Simulation summary

Within DFT (r2SCAN), Sr2Ba3CdPb2Te8 (C2/m) (remark: doubtful: the cell and its end members may not have kept one structure) is found to have a mixing energy relative to SrBa$_2$PbTe$_4$ and SrCd$_2$PbTe$_4$ in the P2/m structure of 38.78 meV atom⁻¹.